DFT results

| crystal | symmetry | theory | enthalpy of mixing ΔH<sub>mix</sub> from the Cm end members InGa<sub>2</sub>As<sub>2</sub>Sb and InAl<sub>2</sub>As<sub>2</sub>Sb [meV atom⁻¹] |
|---|---|---|---|
| InAlGaAs<sub>2</sub>Sb | Cm, #8 | PBE0+SOC | 6.849 |